Simulation summary

At the r2SCAN level, LuMn4Be10SiAs9 (Cm) shows a total magnetic moment per atom of 0.00 Bohr magnetons per atom.